Calculated properties

Formula & Case & Method & Remark & Segregation energy of the defect from the CoSi2 lattice interior (negative = trapped at the boundary) [eV] \\
\hline
diffusion of the interstitial H along the coincidence interface of Si-terminated CoSi2(111) with Ta-terminated WC-type TaN(0001) & 7:12 surface unit cells, twist angle 10.9°, in-plane strain in TaN of -2.2% and -2.2% & GGA-PBEsol & the same calculation in r2SCAN missed its lab check; an idealized interface & -1.14 \\